DFT results

orthorhombic ordered Mg0.75Zn0.25O in Pmmm was studied in r2SCAN, where its lattice constant a equals 2.985 Å, its lattice constant b equals 4.213 Å, its lattice constant c equals 5.963 Å, its density equals 4.479 g/cm³, its mean distance to the nearest neighbour equals 2.098 Å and its shortest distance from Mg to its first shell of neighbours equals 2.083 Å.